First-principles data

Calculations on the gas-phase reaction Mg(iPr-amd)2 + H2O → Mg(OH)(iPr-amd) + HiPr-amd (iPr-amd: N,N'-diisopropylacetamidinato) with transition-state theory on ωB97M(2)//ωB97M-V (remark: not checked against measurements; the saddle lies below the separated products; the reactants first form a complex; a lower saddle may have been missed; the barrier from the reactants' complex may be much higher) yield a log10 of the pseudo-first-order rate constant in s⁻¹ at 100 Pa of co-reactant and 200 °C of 3.7, a log10 of the pseudo-first-order rate constant in s⁻¹ at 100 Pa of co-reactant and 300 °C of 4.9 and a log10 of the pseudo-first-order rate constant in s⁻¹ at 100 Pa of co-reactant and 400 °C of 4.4. Calculations on a surface Zn atom (bonded to 3 O, and to Cl of the adsorbate; 1.3 Å below the adsorbate-free surface's top heavy atom) beside reacted AlMe2Cl (split into C2H6Al (on O) and Cl (on Zn)) on hydroxylated (0001) slab of wurtzite ZnO (bridging OH: 5.6 nm⁻²) (surface coverage 0.92 nm⁻²) with HSE06 ΔSCF on r2SCAN+rVV10 geometries (remark: its lab check passed, but had no case like this; the slab has an unscreened polarization field; the slab's own field lowers the top's lines by roughly 0.2 eV against the substrate's; other products may be lower) yield a Zn 2p3/2 binding energy shift relative to the substrate peak of 0.47 eV. Calculations on the reaction CF3C(O)CC(O)O* → CF3C(O)CCO* + O* on Cu(111) with harmonic transition-state theory on r2SCAN+rVV10//rev-vdW-DF2 (remark: the same calculation in rev-vdW-DF2 missed its lab check on barriers) yield a log10 k_fwd (s⁻¹) at 200 °C of 6.2, a log10 k_fwd (s⁻¹) at 300 °C of 7.4, a log10 k_fwd (s⁻¹) at 400 °C of 8.3 and a log10 of the reverse rate constant in s⁻¹ at 300 °C, per site at unit coverages of 8.9. Calculations on interstitial H near the interface of amorphous Al2O3 on β-Ga2O3(-201) (1.1 Å into the amorphous Al2O3 from interface 2, bonded to 1 O at charge +1, bonded to 1 Ga at charge -1) with DFT-r2SCAN (remark: one site in one model; the same calculation in HSE06 missed its lab check) yield an ε(+1/-1) above the β-Ga2O3 valence band maximum of 3.00 eV. Calculations on the gas-phase electron-impact dissociative ionization GeH2(SiH3) + e⁻ → SiH3⁺ + GeH2 + 2e⁻ with B2GP-PLYP-D3(BJ)//ωB97X-D3(BJ) (remark: not checked against measurements) yield a thermochemical threshold at 0 K of 10.13 eV. With HSE06 on r2SCAN geometries, we obtain for an O atom (bonded to 3 Zn; 3.39 Å from the defect) at an O vacancy holding two H (charge 0; as two H on metals; the missing O was bonded to 2 Ga and 1 Zn; nearest metals Zn at 1.8 Å, Ga at 2.0 Å, Ga at 2.2 Å, In at 3.6 Å and Zn at 3.7 Å) in amorphous phase of InGaZnO4 (270 K/ps quench) (remark: such values missed their lab check; a learned potential made the glass; includes a lasting rearrangement of the glass) a ¹⁷O quadrupolar coupling constant C_Q of 5.97 MHz. With r2SCAN+rVV10//rev-vdW-DF2, we obtain for CH3F adsorbed on RhSi(011) (MnP type, b < a < c setting) with Si termination (remark: the same calculation in rev-vdW-DF2 missed its lab check) a ΔE_ads (negative for stable adsorption) of -0.36 eV and a formation energy taking CH4(g), HF(g) and H2(g) as reference states of 0.84 eV. Calculations on one He atom in ZrO2 in the amorphous state with r2SCAN on r2SCAN+rVV10 geometries (remark: not checked against measurements; a learned potential made the glass) yield an E_sol (most stable site, vs. free gas, < 0 if bound, median of 5 cells) of 0.24 eV. Calculations on SiHOH* → SiOH* + H* on the Si-terminated tetragonal WSi2(112) surface with optB88-vdW//rev-vdW-DF2 (remark: the same calculation in rev-vdW-DF2 missed its lab check; the barrier may be too low, as DFT didn't follow the whole path) yield an activation energy (Ea) relative to the adsorbed reactant state of 0.68 eV. With HSE06 ΔSCF on r2SCAN geometries, we obtain for an In atom (neighbours O at 2.03, 2.07, 2.09, 2.23 and 2.27 Å; nearest metal Zn at 3.08 Å) in amorphous indium gallium zinc oxide with an atomic ratio of In:Ga:Zn = 3:2:1 (pristine, quenched model 2) (remark: not checked against measurements; a learned potential made the glass) a core-electron binding energy shift ΔCEBE of In 3d from the In mean in the defect-free film of -0.11 eV. With DFT-HSE06, we obtain for polar orthorhombic (Pca21) Hf0.5Zr0.5O2 with Al on 6.25% of the cation sites, Sc on 6.25% of the cation sites and compensating vacancies on 3.12% of the O sites (stress-free, one quasi-random Hf14Zr14Al2Sc2O62 cell) (remark: a more distorted form of the stress-free polar phase is lower) a mean static relative permittivity at constant strain of 28.3, a long-axis (a) static dielectric constant, strain-clamped of 20.0, a κ along b (static, fixed strain) of 26.9 and a static relative permittivity εr along the polar c-axis at constant strain of 38.1. Calculations on Ti_i in diamond cubic Si [Fd-3m, no. 227] (charge +1, spin 3/2, about Td symmetry, nucleus: Si with 4 Si at 2.35 to 2.36 Å, 5.95 Å from the atom with the most spin, mean of 12 alike) with DD-PBE0 on HSE06 geometries yield a site spin magnetisation (Voronoi-cell integration) of 0.005 electrons. Calculations on a free-standing 0.73 nm thick (100) film of RuSi [Pm-3m] (5 atomic layers, both faces Si-terminated) with RPBE on rescaled r2SCAN geometries yield a maximum atomic magnetic moment of 0.13 μ_B, a min. on-site moment μ_min (negative if antiparallel to μ_max) of 0.00 μ_B and a sum of local magnetic moments per 5-atom cell of 0.44 μ_B. Calculations on AlN [P63mc] (wurtzite structure, in uniaxial strain normal to (10-10), lateral lattice held) with DFT-r2SCAN yield a minimum phonon frequency over q-points commensurate with a small supercell at a tensile strain of 18% (excluding acoustic modes at Γ, imaginary given as negative) of 5.34 THz. Calculations on wurtzite-type GaN with lutetium substituted on 33.3% of the cation sites ((0001) thin film under +1% biaxial strain, one quasirandom Ga32Lu16N48 supercell, monodomain state) with DFT-PBEsol (remark: not checked against measurements) yield a stiffness coefficient C11 of 241 GPa, a stiffness coefficient C12 of 121 GPa, a stiffness coefficient C13 of 113 GPa, a stiffness coefficient C33 of 197 GPa and a stiffness coefficient C44 of 71 GPa. Calculations on decomposition of adsorbed Rh(C2H4)2 to adsorbed Rh(C2H4) and adsorbed C2H4 on the Rh(211) surface with rev-vdW-DF2 (remark: this method puts whole depositions too far uphill; a pose with a barely broken bond is lower) yield a surface reaction energy ΔE, each adsorbate in its own cell of -0.41 eV. With scalar-relativistic r2SCAN, we obtain for an isolated pair of neutral Kr and Lu atoms (lowest electronic state found, the interaction energy over the bare nuclei's repulsion) (remark: not checked against measurements) a screening function Φ(R = 3.75 Å) of 1.66e-06. With r2SCAN + defect scattering theory, we obtain for B_Co in CoSi2 [Fm-3m, no. 225] (remark: not checked against measurements) a residual resistivity per atomic percent in the dilute limit of 8.51 μΩ cm per at.%. With ωB97M-V with measured sublimation enthalpies, we obtain for the reaction Ru(CH2CHCHCH2)(PhEt)(g) + 32 O3(g) → Ru(s) + 12 CO2(g) + 32 O2(g) + 8 H2O(g) (PhEt: ethylbenzene) (remark: this method missed its lab check) a ΔH(298 K) of reaction of -130.58 eV. With rev-vdW-DF2, we obtain for atomic H on the Si-terminated C54-TiSi2(111) surface (axes a < b < c, 1.5 H atoms/nm², most stable site) (remark: the clean surface is partly reconstructed) a lowest of three vibrational eigenfrequencies with only the H atom free to move of 500 1/cm, an intermediate frequency among the three frozen-host vibrational modes of the hydrogen atom of 995 1/cm and a highest of the three vibrational frequencies of H (host atoms fixed) of 1400 1/cm. With rev-vdW-DF2, we obtain for the reaction SiHCH3* → SiCH3* + H* on Ni-terminated δ-Ni2Si(100) (axes b < a < c) a breaking Si-H bond distance at the TS of 2.33 Å, a modulus of the imaginary harmonic frequency of the transition structure on a rigid slab of 513 1/cm, a net QTAIM charge on the adsorbate in the transition state of 0.41 e and an E_ZPE(TS) − E_ZPE(IS) of -0.07 eV. With DFT-r2SCAN, we obtain for Ir_i in quartz (SiO2) [P3221, no. 154] (overall spin moment 0 μB when the defect charge is -1, 1 μB when it is -2, metastable arrangement when it is -2) (remark: one charge would lose its carrier to a band; from an extrapolated curve; such values missed their lab check) a reorganization energy in charge state -2, from the optimized geometry of charge state -1 of 2.60 eV. With rev-vdW-DF2//r2SCAN+rVV10, we obtain for the ligand transfer F* + SiBr4 → Br* + SiFBr3, which hands Br to the added Al atom (originally bonded to 5 F) on α-AlF3(01-12) with a single AlF3 ad-unit (1.92 nm^2 surface supercell) (remark: r2SCAN+rVV10 missed its lab check on barriers; a higher saddle may lie on the way; a lower path may exist; the barrier may be largely the molecule's release from another site) an activation energy from the adsorbed state of 1.26 eV, a transition-state energy vs. reactants at infinite separation of 0.69 eV, an ETS − E_products(ads) of 1.01 eV and a max_(i<j) (Ej − Ei) along the reaction path, including desorption of 1.26 eV. Calculations on gaseous WClBr4 (name: tetrabromochlorotungsten) with ωB97M-V//ωB97X-D3(BJ) yield a W 5d weight in the hole orbital created by vertical ionization of 62 %, a Br 4p weight in the hole orbital created by vertical ionization of 36 % and a √⟨r²⟩ of the orbital emptied upon vertical ionization of 1.9 Å.